Calculated properties

[PBEsol ΔSCF on r2SCAN+rVV10 geometries] α-cristobalite SiO₂(101) slab with single (Q3) silanols at a coverage of 4.9 nm⁻², surface O atom (bonded to Si, and to Ta of the adsorbate; 0.1 Å above the adsorbate-free surface's top heavy atom) beside the adsorbed product of the step O-Ta(NMe2)4* + H → O-Ta(NMe2)3(NMeCH2)* + H2 (earlier: Ta(NMe2)5 binds at O-H and loses NMe2 as HNMe2), at a coverage of 0.61/nm² (remark: its lab check passed, but had no case like this; the product may have lower forms): O 1s binding energy (referenced to the vacuum level of the adsorbate-free surface, calibrated to one measured line) = 536.10 eV, oxygen 1s core-electron binding energy shift (ΔCEBE) from the same level in the substrate = -1.84 eV